DFT results

rev-vdW-DF2 predicts that NH2(ads) on Ru(10-15) with an initial acetylacetonate coverage of 1.8 per nm² (1.69 nm² cell, acac: acetylacetonate) (remark: this method missed its lab check on clean surfaces; the clean surface's cell may differ in width) has an adsorption energy penalty vs. the clean surface (positive = weaker binding) of -0.10 eV.
RPBE//rev-vdW-DF2 predicts that Mo(CH2CHCH2)Cp(CO)2 adsorbed on Mo(110) precovered with 9.1 CO per nm² (1.75 nm² surface supercell) (remark: the same calculation in rev-vdW-DF2 missed its lab check on clean surfaces; it may split as it lands) has an adsorption energy penalty vs. the clean surface (positive = weaker binding) of 3.60 eV.